DFT results

β-silicon nitride(0001), 4.4 Å thick by PBE+D3(BJ) => calculated bandgap 1.25 eV [experiment: bulk Si3N4 (amorphous): band gap 5.0 eV (298 K)]